First-principles data

| crystal | space group | system | method | remark | result |
|---|---|---|---|---|---|
| TiHf3Se4Te4 | P3m1 | - | DFT-LDA | - | density of states N(E) averaged over approximately EF ± 0.4 eV 0.291 states/eV per atom |
| WSn3STe7 | Pm, monoclinic | on the lattice of WMo3STe7 | rev-vdW-DF2 | - | density of states N(E) averaged over approximately EF ± 0.4 eV 0.496 states/eV per atom |
| Ti8C5 | R-3m, rhombohedral | - | DFT (r2SCAN) | - | density of states N(E) averaged over approximately EF ± 0.4 eV 0.472 states/eV per atom |
| Mo3AlC2 | P6_3/mmc, hexagonal | - | BLYP | - | density of states N(E) averaged over approximately EF ± 0.4 eV 0.724 states/eV per atom |
| Sn4S3Se4Te | P3m1 | - | DFT-LDA | - | density of states N(E) averaged over approximately EF ± 0.4 eV 0.421 states/eV per atom |
| Mn2CuAuIn8 | P422 | +1% uniaxial strain along [110] | DFT (PBE) | - | density of states N(E) averaged over approximately EF ± 0.4 eV 0.547 states/eV per atom; spin polarization around the Fermi energy 1.75 %; maximum spin magnetic moment on a single atom 3.392 μ_B; strain energy per atom 0.364 meV per atom; applied uniaxial stress (σ > 0 for tension) 0.668 GPa |
| CoAg4 | P-1 | - | DFT (PBE) | - | density of states N(E) averaged over approximately EF ± 0.4 eV 0.728 states/eV per atom; maximum spin magnetic moment on a single atom 1.739 μ_B |
| ReTiMo2Te8 | Pmm2 | +2.25% shear strain between [100] and [010] | DFT (PBEsol) | - | density of states N(E) averaged over approximately EF ± 0.4 eV 0.584 states/eV per atom |
| PtNiGe2 | P2_1/c, monoclinic | -3.6% uniaxial strain along [001] | DFT (PBE) | - | density of states N(E) averaged over approximately EF ± 0.4 eV 0.325 states/eV per atom |
| Ti2GeSi3 | Aem2, orthorhombic | on the lattice of W2GeSi3 | DFT-LDA | - | density of states N(E) averaged over approximately EF ± 0.4 eV 0.770 states/eV per atom |
| WMoAl10 | P312, trigonal | -1% biaxial strain in the (0001) plane | DFT (PBE) | - | density of states N(E) averaged over approximately EF ± 0.4 eV 0.188 states/eV per atom |
| TaNbN2 | Amm2, orthorhombic | - | DFT (PBE) | - | density of states N(E) averaged over approximately EF ± 0.4 eV 0.185 states/eV per atom |
| MoNb5N6 | P-6m2 | - | DFT (PBE) | - | density of states N(E) averaged over approximately EF ± 0.4 eV 0.305 states/eV per atom |
| HfMn3Fe3SiGe5 | P2, monoclinic | -0.8% biaxial strain in the (100) plane | AM05 | - | density of states N(E) averaged over approximately EF ± 0.4 eV 0.723 states/eV per atom; spin polarization around the Fermi energy -25.71 %; maximum spin magnetic moment on a single atom 1.706 μ_B |
| Ta4TiNbC2N4 | P3m1, trigonal | - | DFT (PBE) | - | density of states N(E) averaged over approximately EF ± 0.4 eV 0.450 states/eV per atom; spin polarization around the Fermi energy 5.59 % |
| Hf2TiVO8 | C2/m | -1.6% biaxial strain in the (001) plane | DFT (PBEsol) | doubtful | density of states N(E) averaged over approximately EF ± 0.4 eV 0.274 states/eV per atom; spin polarization around the Fermi energy 96.79 % |
| NbTi3O8 | C2/m, monoclinic | - | DFT (PBE) | doubtful | density of states N(E) averaged over approximately EF ± 0.4 eV 0.359 states/eV per atom; spin polarization around the Fermi energy 20.14 % |
| spinel iron chromium sulfide | Fd-3m, cubic | - | DFT (PBE) | not the ground state; doubtful | density of states N(E) averaged over approximately EF ± 0.4 eV 0.647 states/eV per atom; spin polarization around the Fermi energy -39.65 % |
| Ru4PdNi3Si4 | Pm, monoclinic | -1% uniaxial strain along [010] | DFT (PBEsol) | - | density of states N(E) averaged over approximately EF ± 0.4 eV 0.715 states/eV per atom; strain energy per atom 1.042 meV per atom; applied uniaxial stress (σ > 0 for tension) -2.627 GPa |
| OsC2 | Pmmn, orthorhombic | - | DFT (PBEsol) | - | density of states N(E) averaged over approximately EF ± 0.4 eV 0.315 states/eV per atom |
| WMo3 | P-1, triclinic | - | WC | - | density of states N(E) averaged over approximately EF ± 0.4 eV 0.612 states/eV per atom |
| Ti2IrNiSi2 | Pmn2_1, orthorhombic | +3% biaxial strain in the (100) plane, other dimensions held | DFT-LDA | - | density of states N(E) averaged over approximately EF ± 0.4 eV 0.698 states/eV per atom |
| Sn2Si6C7Ge | P3m1, trigonal | - | DFT (PBEsol) | doubtful | density of states N(E) averaged over approximately EF ± 0.4 eV 0.114 states/eV per atom |
| ZnMnTe2 | Pmmm, orthorhombic | +2.25% biaxial strain in the (010) plane | DFT (PBEsol) | - | density of states N(E) averaged over approximately EF ± 0.4 eV 0.302 states/eV per atom; maximum spin magnetic moment on a single atom 3.850 μ_B; strain energy per atom 7.124 meV per atom; mean biaxial stress (tension positive) 2.271 GPa |